GGA-PBEsol run on Ta6NbVC4 (space group P3m1), Cr substituting for V, 1 in 4 (remark: doubtful) finished: cell spin magnetic moment = 0.914 Bohr magnetons, largest on-site spin moment = 0.543 Bohr magnetons
WC run on MgMnC2O6 (space group R-3), iron incorporated on the manganese sublattice, 1 out of 4 finished: cell spin magnetic moment = 19 Bohr magnetons, largest on-site spin moment = 4.188 Bohr magnetons